{"formula": "CdPd5Se", "sg": "P4/mmm", "case": "r²SCAN geometry", "xc": "HSE06 + Boltzmann transport with a constant relaxation time", "remark": "the same calculation in r2SCAN missed its lab check on Hall coefficients for a constant mean free path; a component's sign depends on the scattering that is assumed", "low-field ordinary Hall constant at 295 K for a field applied along the a direction (positive if hole-like) [×10⁻¹⁰ m³/C]": 5.83, "ordinary weak-field Hall coefficient at 295 K with the field along the c axis (negative for electron-like carriers) [×10⁻¹⁰ m³/C]": -0.188, "295 K ordinary Hall coeff. (low field, avg. over directions, − for electrons, + for holes) [×10⁻¹⁰ m³/C]": 3.83}